First-principles data

Formula, Space group, Case, Functional, Remark, Result
twin boundary on the (311) plane in C11b WSi2, -, -, GGA-PBEsol, not checked against measurements, grain boundary energy 2.163 J/m2
w-Ga0.75Sc0.25N:In with In at 16.7% of cation sites, -, "relaxed lattice parameters and positions (zero stress), one Ga28Sc12In8N48 SQS, no configurational averaging", DFT-LDA, not checked against measurements, electromechanical coupling coefficient k_t² 7.6 %
acetylacetone (enol) adsorbed on a free monolayer of WS2, -, 0.72 intact molecules per nm², HSE06-D3//r2SCAN+rVV10, not checked against measurements, "energy of adsorption, negative when adsorption is favorable -0.73 eV"
perovskite CaTiO3 with 2 La for Ca and 2 Ga for Ti in 8 formula units, -, "one quasi-random cell, stress-free, space group Pm, pseudocubic axes a ≤ b ≤ c", GGA-PBEsol, "not checked against measurements; the perovskite cell's tilts and polarity may come from its cation order; the cell is polar, so this may be a frozen ferroelectric's response; includes local shifts around the defects", P_ionic from formal oxidation states 2.5 μC/cm2
first transition state in the aqueous oxidation of the Si-H bond of Si(GeH3)3-H (a cluster model of SiGe) by HO2⁻, -, "3 further explicit waters, etchant at 1 mol/L, multistep oxidation; at this point: Si-O forms", ωB97M-V/SMD//B3LYP-D4, -, Si-H WBO (bond to leaving group) 0.84; central Si atomic charge (IAO) 0.25 e; IAO charge on the leaving H -0.22 e; Si-O Wiberg bond order (forming bond) 0.17
W, Im-3m, "interstitial H at the 1/2⟨111⟩ screw dislocation, Burgers vector 1/2⟨111⟩, line along ⟨111⟩, one defect per 8.2 Å of line", GGA-PBEsol, -, "distance between H and its closest neighboring atom at the core 1.95 Å; q_Löwdin(H) at the dislocation core -0.11 e; distance r from the core center, most stable site 2.1 Å; percentage excess in Voronoi volume at its preferred site in the pristine core 2.4 %"
Al-terminated γ-TiAl(110) with one Ti atom replaced by I at a depth of 1.3 Å, -, "Miller indices in the 4-atom cell setting, I relaxes out of the substitutional position", r2SCAN+rVV10 on rescaled rev-vdW-DF2 geometries, "the same calculation in rev-vdW-DF2 missed its lab check on pure metals; the slab may have a lower magnetic state; metastable, as the impurity lies lower away from the site", "formation energy of substitutional I on the Ti site relative to HI(g) − 1/2 H2(g) and Ti(s) 0.93 eV; solute segregation energy (zero at the corresponding site 4.2 Å deep, negative where this site is more stable) -2.16 eV"
the aqueous cleavage of the Si-Sb bond of SiH2(OH)-SbH2 (a cluster model of antimony-doped silicon) by F⁻, -, "3 further explicit waters, etchant at 1 mol/L, associative path", PBE0-D3(BJ)/SMD//B3LYP-D4, this method missed its lab check; the change with temperature is unreliable, log10 of the Eyring rate constant per bond (s⁻¹) at 80 °C and 1 M etchant 4.4
reaction NiCl2(PH3)(g) + e⁻ → NiCl(PH3)⁺(g) + Cl(g) + 2e⁻, -, -, r2SCAN-D4//ωB97X-D3(BJ), not checked against measurements; an electronic state is unsure, thermochemical reaction threshold ΔE(0 K) 11.28 eV
clean TiN(100) surface, -, "reaction [C6H6N]* + Mo(PhEt)2 → [C6H6N]Mo(PhEt)* + PhEt (Mo(PhEt)2 = bis(ethylbenzene)molybdenum) at a full inhibitor layer of aniline (bound by aniline → C6H6N* + ½ H2; 4.5 per nm²), less one molecule per cell,, cell footprint 1.78 nm², gas pressure set to 10 Pa", transition-state theory on optB88-vdW//r2SCAN+rVV10, not checked against measurements; a structure isn't fully relaxed; no saddle was found; the products lie above the transition state; with estimated vibrations, decadic logarithm of the reaction probability per incident molecule at 250 °C -13.0
SiN(CH3)2* + H* → HN(CH3)2* + Si* on the silicon-terminated (111) surface of CoSi2, -, -, RPBE//rev-vdW-DF2, not checked against measurements, "energy change of the surface reaction, each species adsorbed on its own 0.29 eV"
bare NiAl(110), -, "F atom (in C4F4; bonded to C; F-C 1.37 Å; one of 2 alike) of reacted hexafluorobutadiene (split into 2 × F (on Al) and C4F4 (on Al and Ni)), coverage 1.08 per nm²", RPBE ΔSCF on r2SCAN+rVV10 geometries, "its lab check passed, but had no case like this; other products may be lower", F 1s core-electron binding energy (CEBE) from EF on a scale anchored to one measured line 685.62 eV